Mo on Pb's site in PbZrO3 (Pbam) (on the 4h site with 8 O neighbours at a mean 2.73 Å) was studied in r2SCAN (remark: this charge state isn't settled), where its distance from the Mo atom to its nearest neighbour, O (charge +4) equals 1.72 Å, its displacement of the Mo atom from the lattice site (charge +4) equals 0.77 Å, its distance from the Mo atom to its nearest neighbour, O (charge +3) equals 1.72 Å, its displacement of the Mo atom from the lattice site (charge +3) equals 0.72 Å, its distance from the Mo atom to its nearest neighbour, O (charge +2) equals 1.98 Å and its displacement of the Mo atom from the lattice site (charge +2) equals 0.63 Å.